Calculated properties

1. monoclinic Hf1 O8 Ti3 in P2/m, +1.2% (001) biaxial strain: GGA-PBE calculated energy band gap 1.94 eV
2. tetragonal Co1 K1 O2 in I-4, +0.75% (001) biaxial strain: PBEsol+U net magnetization 0.00 μB per atom
3. monoclinic Al2 Ga1 In1 O6 in Cm, ε_[100] = -2%, uniaxial: MACE-MPA-0 (machine-learned potential) volume 11.1 Å3/atom
4. germanium selenide, atomically thin sheet, +3% uniaxial strain along the shortest lattice vector: LDA (remark: doubtful: the k-points may have missed a band edge, or a crossing of bands) calculated energy band gap 0.93 eV
5. B2 NiAl in Pm-3m: GGA-PBEsol DOS near EF (about ±0.2 eV) 0.413 states/eV per atom, ⟨vF⟩ 7.029 10⁵ m/s, free-carrier plasma energy averaged over all directions 7.237 eV, directionally averaged resistivity–mean free path product 7.277 10⁻¹⁶ Ω m²
6. cubic gallium phosphide: LDA GH 56.40 GPa, Young's modulus E in the Hill approximation 139.9 GPa, C11 142.9 GPa, C12 63.51 GPa, C44 71.39 GPa [observed: shear modulus 56.5 GPa, Young's modulus 139 GPa (polycrystal, 298 K), C11 141.2 GPa (single crystal, 300 K), C12 62.03 GPa (zinc blende, 300 K), C44 70.3 GPa (298 K)]
7. tetragonal Ga2 Gd1 Pt2 in P4/nmm: PBE+U largest on-site spin moment 6.920 Bohr magnetons
8. cubic Cu2 Ni1 in Fm-3m: r²SCAN volume 13.2 Å3/atom
9. monoclinic Mo3 Re1 S4 Se4 in Pm: r2SCAN+D3(BJ) DOS near EF (about ±0.4 eV) 0.230 states/eV per atom
10. MgZnBr4 in Cmmm: TPSS calculated energy band gap 2.47 eV
11. tetragonal Be12 Co1 in I4/mmm, -1.5% (001) biaxial strain: GGA-PBEsol calculated energy band gap 0.00 eV
12. orthorhombic Mo1 Ti1 in Cmmm, +2.4% [100]/[010] shear strain: GGA-PBE DOS near EF (about ±0.2 eV) 1.225 states/eV per atom, ⟨vF⟩ 4.335 10⁵ m/s, strain-induced change in total energy 1.330 meV atom⁻¹, τ_shear 1.177 GPa